Calculated properties

HSE06 predicts that Tl<sub>2</sub>SrPb<sub>2</sub>Se<sub>4</sub> (C2/m) (on the lattice of Cs2SrPb2Se4) has a lowest optical phonon at the zone centre (negative if imaginary) of 15.66 cm⁻¹.
MACE-MPA-0 (machine-learned potential) predicts that BaInAlGe<sub>2</sub> (P3m1) has a lowest optical phonon at the zone centre (negative if imaginary) of 52.63 cm⁻¹.
PBEsol gives V<sub>2</sub>Ag (Fmmm) a lowest optical phonon at the zone centre (negative if imaginary) of 61.94 cm⁻¹, an electron-phonon coupling constant λ of 0.632 and an electrons' mean free path at 300 K of 4.715 nm.
MEAM (force field) gives PdCu<sub>4</sub> (I4/m) (+0.75% uniaxial strain along [001]) a lowest optical phonon at the zone centre (negative if imaginary) of 154.5 cm⁻¹.
PBEsol predicts that Na<sub>4</sub>Pt<sub>2</sub>S<sub>2</sub>TeSe (Cm) has a lowest optical phonon at the zone centre (negative if imaginary) of 30.52 cm⁻¹.
r²SCAN predicts that Al<sub>4</sub>N<sub>3</sub>P (Pm) has a lowest optical phonon at the zone centre (negative if imaginary) of 169.8 cm⁻¹.
GAM predicts that BaS2 (Immm) (+2.4% biaxial strain in the (010) plane) has a lowest optical phonon at the zone centre (negative if imaginary) of 88.08 cm⁻¹.
HSE06 predicts that SnS<sub>2</sub> (tin(IV) sulfide) (Fd-3m) (-3.6% uniaxial strain along [001]) has a lowest optical phonon at the zone centre (negative if imaginary) of 61.34 cm⁻¹.